First-principles data

With LDA, we obtain for RbKF2 (space group Fm-3m) a formation energy of -2.82 eV per atom.

Calculations on chalcopyrite CuGaSe2 (space group I-42d) with PBEsol yield a formation energy of -0.46 eV per atom. In the lab, CuGaSe2 (I-42d) shows a formation enthalpy of -316.6 kJ/mol.

With LDA, we obtain for Ba₂O₃Sr (space group P3̄m1) a formation energy of -2.90 eV per atom.

With r2SCAN+SOC, we obtain for Ti4MoPd3 (space group P4/mmm) a formation energy of -0.45 eV per atom.

Calculations on Pd₃TiZn₂ (space group P4/mmm) with GAM yield a formation energy of -0.51 eV per atom.

With RPA@PBEsol, we obtain for CPdV₂ (space group R3m) (remark: doubtful: it includes the strain energy of another functional's geometry) a formation energy of -0.45 eV per atom.

With PBEsol, we obtain for ordered Zn₀.₅Cd₀.₅S₀.₂₅Se₀.₅Te₀.₂₅ (space group Amm2) a formation energy of -0.54 eV per atom.

Calculations on Ba₂CoGa (space group R3m) with r2SCAN+rVV10 yield a formation energy of 0.00 eV per atom.

Calculations on C₃Ta₂V₄ (space group P3m1) with vdW-DF3-opt1 (remark: doubtful: it includes the strain energy of another functional's geometry) yield a formation energy of -0.53 eV per atom.

Calculations on ordered YHf₀.₇₅Zr₀.₂₅Bi (space group C2/m) with optB88-vdW (remark: doubtful: it includes the strain energy of another functional's geometry) yield a formation energy of -0.47 eV per atom.

Calculations on ordered CdS₀.₂₅Se₀.₇₅ (space group P4̄m2) with PET-MAD-S 1.6 (machine-learned potential) yield a formation energy of -0.78 eV per atom.

With LDA, we obtain for Pb₇S₈Sn (space group Fm3̄m) (remark: doubtful: it includes the strain energy of another functional's geometry) a formation energy of -0.59 eV per atom.